r2SCAN with spin-orbit coupling gives hexagonal KSrBi [No. 194] a spin splitting at the top of the valence band with the r2SCAN meta-GGA of 0.000 meV, a r2SCAN Rashba coefficient αR at the valence band maximum of 0.00 eV Å, a conduction-band-edge spin splitting calculated with r²SCAN of 0.000 meV, a Rashba parameter at the conduction band minimum (r2SCAN) of 0.00 eV Å and a valley splitting Δv of the valence band edge at the r²SCAN level of 0.000 meV. r2SCAN with spin-orbit coupling predicts that tetragonal TlGe2IBr4 [No. 140] has a spin splitting at the top of the valence band with the r2SCAN meta-GGA of 0.000 meV, a r2SCAN Rashba coefficient αR at the valence band maximum of 0.00 eV Å, a conduction-band-edge spin splitting calculated with r²SCAN of 0.000 meV, a Rashba parameter at the conduction band minimum (r2SCAN) of 0.00 eV Å and a valley splitting Δv of the valence band edge at the r²SCAN level of 0.000 meV. r2SCAN with spin-orbit coupling predicts that hexagonal PbInSeI [No. 186] has a spin splitting at the top of the valence band with the r2SCAN meta-GGA of 14 meV, a r2SCAN Rashba coefficient αR at the valence band maximum of 0.63 eV Å, a uniaxial share of the spin texture around the valence band maximum, calculated with r2SCAN of 50 %, an overall single-axis fraction of the VBM spin texture (r2SCAN) of 50 % and a conduction-band-edge spin splitting calculated with r²SCAN of 28 meV. r2SCAN with spin-orbit coupling gives trigonal Ga2GeSe2 [No. 156] a spin splitting at the top of the valence band with the r2SCAN meta-GGA of 0.000 meV, a r2SCAN Rashba coefficient αR at the valence band maximum of 0.00 eV Å, a conduction-band-edge spin splitting calculated with r²SCAN of 0.000 meV, a Rashba parameter at the conduction band minimum (r2SCAN) of 0.03 eV Å and a valley splitting Δv of the valence band edge at the r²SCAN level of 0.000 meV. r2SCAN with spin-orbit coupling gives senarmontite (antimony(III) oxide) a spin splitting at the top of the valence band with the r2SCAN meta-GGA of 0.000 meV, a r2SCAN Rashba coefficient αR at the valence band maximum of 0.00 eV Å, a conduction-band ΔSO (r2SCAN+SOC) of 0.110 eV, a conduction-band-edge spin splitting calculated with r²SCAN of 0.000 meV and a Rashba parameter at the conduction band minimum (r2SCAN) of 0.00 eV Å. r2SCAN with spin-orbit coupling predicts that ferroelectric lithium tantalate has a spin splitting at the top of the valence band with the r2SCAN meta-GGA of 2 meV, a conduction-band-edge spin splitting calculated with r²SCAN of 16 meV, a Rashba parameter at the conduction band minimum (r2SCAN) of 0.30 eV Å and a valley splitting Δv of the valence band edge at the r²SCAN level of 2 meV. r2SCAN with spin-orbit coupling predicts that ScOBr [Pmmn] has a spin splitting at the top of the valence band with the r2SCAN meta-GGA of 0.000 meV, a r2SCAN Rashba coefficient αR at the valence band maximum of 0.00 eV Å, a conduction-band-edge spin splitting calculated with r²SCAN of 0.000 meV, a Rashba parameter at the conduction band minimum (r2SCAN) of 0.00 eV Å and a valley splitting Δv of the valence band edge at the r²SCAN level of 0.000 meV. r2SCAN with spin-orbit coupling predicts that rhombohedral LiAgSn2Te3 [No. 160] has a spin splitting at the top of the valence band with the r2SCAN meta-GGA of 18 meV, a r2SCAN Rashba coefficient αR at the valence band maximum of 0.58 eV Å, a uniaxial share of the spin texture around the valence band maximum, calculated with r2SCAN of 50 %, an overall single-axis fraction of the VBM spin texture (r2SCAN) of 50 % and a conduction-band-edge spin splitting calculated with r²SCAN of 14 meV. r2SCAN with spin-orbit coupling gives rhombohedral RuOs3Si4 [No. 146] a spin splitting at the top of the valence band with the r2SCAN meta-GGA of 278 meV, a conduction-band-edge spin splitting calculated with r²SCAN of 169 meV, a Rashba parameter at the conduction band minimum (r2SCAN) of 0.91 eV Å, a uniaxial spin fraction at the CB edge (r2SCAN) of 100 % and a valley splitting Δv of the valence band edge at the r²SCAN level of 278 meV. r2SCAN with spin-orbit coupling predicts that rhombohedral K3TlF4 [No. 160] has a spin splitting at the top of the valence band with the r2SCAN meta-GGA of 3 meV, a r2SCAN Rashba coefficient αR at the valence band maximum of 0.15 eV Å, a uniaxial share of the spin texture around the valence band maximum, calculated with r2SCAN of 50 %, an overall single-axis fraction of the VBM spin texture (r2SCAN) of 50 % and a conduction-band-edge spin splitting calculated with r²SCAN of 71 meV. r2SCAN with spin-orbit coupling predicts that orthorhombic KLuZnPo3 [No. 63] has a spin splitting at the top of the valence band with the r2SCAN meta-GGA of 0.000 meV, a r2SCAN Rashba coefficient αR at the valence band maximum of 0.00 eV Å, a conduction-band-edge spin splitting calculated with r²SCAN of 0.000 meV, a Rashba parameter at the conduction band minimum (r2SCAN) of 0.00 eV Å and a valley splitting Δv of the valence band edge at the r²SCAN level of 0.000 meV. r2SCAN with spin-orbit coupling gives hexagonal LuHS [No. 194] a spin splitting at the top of the valence band with the r2SCAN meta-GGA of 0.000 meV, a r2SCAN Rashba coefficient αR at the valence band maximum of 0.00 eV Å, a conduction-band-edge spin splitting calculated with r²SCAN of 0.000 meV, a Rashba parameter at the conduction band minimum (r2SCAN) of 0.00 eV Å and a valley splitting Δv of the valence band edge at the r²SCAN level of 0.000 meV. r2SCAN with spin-orbit coupling predicts that rhombohedral LuBr3 (lutetium(III) bromide) [No. 148] has a spin splitting at the top of the valence band with the r2SCAN meta-GGA of 0.000 meV, a r2SCAN Rashba coefficient αR at the valence band maximum of 0.00 eV Å, a conduction-band-edge spin splitting calculated with r²SCAN of 0.000 meV, a Rashba parameter at the conduction band minimum (r2SCAN) of 0.00 eV Å and a valley splitting Δv of the valence band edge at the r²SCAN level of 0.000 meV. r2SCAN with spin-orbit coupling gives monoclinic BaSb2O4 [No. 12] a spin splitting at the top of the valence band with the r2SCAN meta-GGA of 0.000 meV, a r2SCAN Rashba coefficient αR at the valence band maximum of 0.00 eV Å, a conduction-band-edge spin splitting calculated with r²SCAN of 0.000 meV, a Rashba parameter at the conduction band minimum (r2SCAN) of 0.00 eV Å and a valley splitting Δv of the valence band edge at the r²SCAN level of 0.000 meV. r2SCAN with spin-orbit coupling predicts that monoclinic ordered CsSn0.5Ge0.5I3 [No. 8] has a spin splitting at the top of the valence band with the r2SCAN meta-GGA of 7 meV, a r2SCAN Rashba coefficient αR at the valence band maximum of 0.89 eV Å, a uniaxial share of the spin texture around the valence band maximum, calculated with r2SCAN of 68 %, an overall single-axis fraction of the VBM spin texture (r2SCAN) of 67 % and a conduction-band-edge spin splitting calculated with r²SCAN of 64 meV. r2SCAN with spin-orbit coupling predicts that NaCd2SbTe [P-3m1] has a spin splitting at the top of the valence band with the r2SCAN meta-GGA of 0.000 meV, a r2SCAN Rashba coefficient αR at the valence band maximum of 0.00 eV Å, a conduction-band-edge spin splitting calculated with r²SCAN of 0.000 meV, a Rashba parameter at the conduction band minimum (r2SCAN) of 0.00 eV Å and a valley splitting Δv of the valence band edge at the r²SCAN level of 0.000 meV. r2SCAN with spin-orbit coupling gives AgAlO2 [Pna21] a spin splitting at the top of the valence band with the r2SCAN meta-GGA of 0.000 meV, a r2SCAN Rashba coefficient αR at the valence band maximum of 0.02 eV Å, a conduction-band-edge spin splitting calculated with r²SCAN of 0.000 meV, a Rashba parameter at the conduction band minimum (r2SCAN) of 0.00 eV Å and a valley splitting Δv of the valence band edge at the r²SCAN level of 0.000 meV. r2SCAN with spin-orbit coupling gives tetragonal RbNaSe [No. 129] a spin splitting at the top of the valence band with the r2SCAN meta-GGA of 0.000 meV, a r2SCAN Rashba coefficient αR at the valence band maximum of 0.00 eV Å, a conduction-band-edge spin splitting calculated with r²SCAN of 0.000 meV, a Rashba parameter at the conduction band minimum (r2SCAN) of 0.00 eV Å and a valley splitting Δv of the valence band edge at the r²SCAN level of 0.000 meV. r2SCAN with spin-orbit coupling predicts that trigonal Cs3Tl(TeO3)2 [No. 143] has a spin splitting at the top of the valence band with the r2SCAN meta-GGA of 2 meV, a r2SCAN Rashba coefficient αR at the valence band maximum of 0.05 eV Å, a conduction-band-edge spin splitting calculated with r²SCAN of 122 meV and a valley splitting Δv of the valence band edge at the r²SCAN level of 0.000 meV. r2SCAN with spin-orbit coupling gives tetragonal ordered Hg0.5Zn0.5Se [No. 115] a spin splitting at the top of the valence band with the r2SCAN meta-GGA of 0.000 meV, a r2SCAN Rashba coefficient αR at the valence band maximum of 0.02 eV Å, a conduction-band-edge spin splitting calculated with r²SCAN of 0.000 meV, a Rashba parameter at the conduction band minimum (r2SCAN) of 0.14 eV Å and a uniaxial spin fraction at the CB edge (r2SCAN) of 50 %. r2SCAN with spin-orbit coupling gives orthorhombic PtI2 (platinum diiodide) [No. 62] a spin splitting at the top of the valence band with the r2SCAN meta-GGA of 0.000 meV, a r2SCAN Rashba coefficient αR at the valence band maximum of 0.00 eV Å, a conduction-band-edge spin splitting calculated with r²SCAN of 0.000 meV, a Rashba parameter at the conduction band minimum (r2SCAN) of 0.00 eV Å and a valley splitting Δv of the valence band edge at the r²SCAN level of 0.000 meV. r2SCAN with spin-orbit coupling gives cubic RuPb2H6 [No. 225] a spin splitting at the top of the valence band with the r2SCAN meta-GGA of 0.000 meV, a r2SCAN Rashba coefficient αR at the valence band maximum of 0.00 eV Å, a conduction-band-edge spin splitting calculated with r²SCAN of 0.000 meV, a Rashba parameter at the conduction band minimum (r2SCAN) of 0.00 eV Å and a valley splitting Δv of the valence band edge at the r²SCAN level of 0.000 meV. r2SCAN with spin-orbit coupling gives CdSb2Po2Br4 [P3m1] a spin splitting at the top of the valence band with the r2SCAN meta-GGA of 126 meV, a r2SCAN Rashba coefficient αR at the valence band maximum of 1.96 eV Å, a uniaxial share of the spin texture around the valence band maximum, calculated with r2SCAN of 50 %, an overall single-axis fraction of the VBM spin texture (r2SCAN) of 50 % and a conduction-band-edge spin splitting calculated with r²SCAN of 11 meV. r2SCAN with spin-orbit coupling predicts that orthorhombic CsK2BiF6 [No. 47] has a spin splitting at the top of the valence band with the r2SCAN meta-GGA of 0.000 meV, a r2SCAN Rashba coefficient αR at the valence band maximum of 0.00 eV Å, a conduction-band-edge spin splitting calculated with r²SCAN of 0.000 meV, a Rashba parameter at the conduction band minimum (r2SCAN) of 0.00 eV Å and a valley splitting Δv of the valence band edge at the r²SCAN level of 0.000 meV. r2SCAN with spin-orbit coupling gives orthorhombic TlBiSiTe4 [No. 23] a spin splitting at the top of the valence band with the r2SCAN meta-GGA of 44 meV, a conduction-band-edge spin splitting calculated with r²SCAN of 283 meV and a valley splitting Δv of the valence band edge at the r²SCAN level of 0.000 meV. r2SCAN with spin-orbit coupling gives trigonal HfSb2O6 [No. 143] a spin splitting at the top of the valence band with the r2SCAN meta-GGA of 1 meV, a r2SCAN Rashba coefficient αR at the valence band maximum of 0.05 eV Å, a uniaxial share of the spin texture around the valence band maximum, calculated with r2SCAN of 49 %, a conduction-band-edge spin splitting calculated with r²SCAN of 164 meV and a valley splitting Δv of the valence band edge at the r²SCAN level of 0.000 meV. r2SCAN with spin-orbit coupling predicts that beta-lead monoxide [No. 57] has a spin splitting at the top of the valence band with the r2SCAN meta-GGA of 0.000 meV, a r2SCAN Rashba coefficient αR at the valence band maximum of 0.00 eV Å, a conduction-band-edge spin splitting calculated with r²SCAN of 0.000 meV, a Rashba parameter at the conduction band minimum (r2SCAN) of 0.00 eV Å and a valley splitting Δv of the valence band edge at the r²SCAN level of 0.000 meV. r2SCAN with spin-orbit coupling predicts that cubic ordered BaHf0.5Zr0.5O3 [No. 225] has a spin splitting at the top of the valence band with the r2SCAN meta-GGA of 0.000 meV, a r2SCAN Rashba coefficient αR at the valence band maximum of 0.00 eV Å, a conduction-band ΔSO (r2SCAN+SOC) of 0.161 eV, a conduction-band-edge spin splitting calculated with r²SCAN of 0.000 meV and a Rashba parameter at the conduction band minimum (r2SCAN) of 0.00 eV Å. r2SCAN with spin-orbit coupling gives trigonal ordered Mg0.5Zn0.5O2H2 [No. 164] a spin splitting at the top of the valence band with the r2SCAN meta-GGA of 0.000 meV, a r2SCAN Rashba coefficient αR at the valence band maximum of 0.00 eV Å, a conduction-band-edge spin splitting calculated with r²SCAN of 0.000 meV, a Rashba parameter at the conduction band minimum (r2SCAN) of 0.00 eV Å and a valley splitting Δv of the valence band edge at the r²SCAN level of 0.000 meV. r2SCAN with spin-orbit coupling gives tetragonal PbBiO2Cl [No. 107] a spin splitting at the top of the valence band with the r2SCAN meta-GGA of 8 meV, a conduction-band-edge spin splitting calculated with r²SCAN of 89 meV, a Rashba parameter at the conduction band minimum (r2SCAN) of 1.00 eV Å, a uniaxial spin fraction at the CB edge (r2SCAN) of 50 % and an overall uniaxial spin fraction at the conduction band minimum in r²SCAN of 50 %. r2SCAN with spin-orbit coupling predicts that monoclinic Ag3SeI [No. 9] has a spin splitting at the top of the valence band with the r2SCAN meta-GGA of 129 meV, a conduction-band-edge spin splitting calculated with r²SCAN of 4 meV, a Rashba parameter at the conduction band minimum (r2SCAN) of 0.34 eV Å, a uniaxial spin fraction at the CB edge (r2SCAN) of 61 % and a valley splitting Δv of the valence band edge at the r²SCAN level of 129 meV. r2SCAN with spin-orbit coupling predicts that tetragonal Tl2CdSnTe4 [No. 121] has a spin splitting at the top of the valence band with the r2SCAN meta-GGA of 0.000 meV, a r2SCAN Rashba coefficient αR at the valence band maximum of 0.04 eV Å, a conduction-band-edge spin splitting calculated with r²SCAN of 3 meV and a valley splitting Δv of the valence band edge at the r²SCAN level of 0.000 meV.